crystal & space group & case & theory & remark & result \\
\hline
TiRuBr6 & P-31m & +1% biaxial strain in the (0001) plane, other dimensions held & rev-vdW-DF2 & - & E$_{strain}$ 0.181 meV atom⁻¹; average in-plane stress (σ$_{xx}$ + σ$_{yy}$)/2 (tensile > 0) 0.301 GPa \\
kesterite Cu$_{2}$ZnSnS$_{4}$ & - & uniaxially strained by -1.2% along [110] & vdW-DF2 & - & E$_{strain}$ 0.687 meV atom⁻¹; uniaxial stress σ (positive in tension) -0.818 GPa \\
KSeO$_{4}$ & P$\bar{1}$ & uniaxially strained by +2.25% along [100] & PET-MAD-S 1.6 (machine-learned potential) & - & E$_{strain}$ 0.429 meV atom⁻¹; uniaxial stress σ (positive in tension) 0.360 GPa \\
3R-WS$_{2}$ & - & +1.5% uniaxial deformation along [1$\bar{1}$00], cell otherwise fixed & rev-vdW-DF2 & - & E$_{strain}$ 2.647 meV atom⁻¹; uniaxial stress σ (positive in tension) 3.478 GPa \\
Sr6Pt2Au & P-31m & +2.4% biaxial strain in the (0001) plane & DFT (PBEsol) & - & E$_{strain}$ 5.960 meV atom⁻¹; average in-plane stress (σ$_{xx}$ + σ$_{yy}$)/2 (tensile > 0) 1.011 GPa \\
Ti3Cu & Pm-3m & +0.5% biaxial strain in the (110) plane & EAM (force field) & - & E$_{strain}$ 0.471 meV atom⁻¹; average in-plane stress (σ$_{xx}$ + σ$_{yy}$)/2 (tensile > 0) 0.919 GPa \\
C$_{10}$H$_{24}$P$_{2}$O$_{4}$ & C2/m & uniaxially strained by -2% along [001] & r²SCAN+D3(BJ) & - & E$_{strain}$ 0.185 meV atom⁻¹; uniaxial stress σ (positive in tension) 0.058 GPa \\
Sr$_{3}$V$_{2}$O$_{8}$ & R$\bar{3}$m & +1% (10$\bar{1}$0) biaxial strain & DFT (r2SCAN) & - & E$_{strain}$ 1.357 meV atom⁻¹; average in-plane stress (σ$_{xx}$ + σ$_{yy}$)/2 (tensile > 0) 1.699 GPa \\
RbMgCuTe$_{2}$ & I$\bar{4}$m2 & uniaxially strained by +1% along [110] & DFT (r2SCAN) & - & E$_{strain}$ 0.224 meV atom⁻¹; uniaxial stress σ (positive in tension) 0.246 GPa \\
CrB-type MnB & - & +1% (001) biaxial strain & DFT (r2SCAN) & doubtful & E$_{strain}$ 2.509 meV atom⁻¹; average in-plane stress (σ$_{xx}$ + σ$_{yy}$)/2 (tensile > 0) 4.687 GPa \\
TiSn$_{3}$Se$_{8}$ & - & sheet, +1.5% in-plane uniaxial strain perpendicular to the shortest lattice vector & PET-OMAD-S (machine-learned potential) & - & E$_{strain}$ 1.462 meV atom⁻¹; 2D uniaxial stress σ (positive in tension) 0.761 N/m \\
paratellurite (TeO$_{2}$) & - & uniaxially strained by +2% along [001] & DFT-LDA & - & E$_{strain}$ 2.026 meV atom⁻¹; uniaxial stress σ (positive in tension) 2.561 GPa \\
Y$_{2}$Ni$_{4}$AlSi$_{3}$ & P$\bar{4}$m2 & -0.8% (001) biaxial strain & DFT (PBEsol) & - & E$_{strain}$ 1.170 meV atom⁻¹; average in-plane stress (σ$_{xx}$ + σ$_{yy}$)/2 (tensile > 0) -1.506 GPa \\
NiCu$_{9}$ & Cm & uniaxially strained by -1% along [001] & MEAM (force field) & - & E$_{strain}$ 0.445 meV atom⁻¹; uniaxial stress σ (positive in tension) -1.210 GPa \\
In$_{5}$Ga$_{2}$PSb$_{6}$ & R3m & -2% (0001) biaxial strain & vdW-DF2 & - & E$_{strain}$ 6.551 meV atom⁻¹; average in-plane stress (σ$_{xx}$ + σ$_{yy}$)/2 (tensile > 0) -1.469 GPa \\
triclinic CaGe$_{2}$O$_{5}$ & - & -1.5% (001) biaxial strain & rigid-ion Morse (force field) & doubtful & E$_{strain}$ 4.358 meV atom⁻¹; average in-plane stress (σ$_{xx}$ + σ$_{yy}$)/2 (tensile > 0) -4.048 GPa \\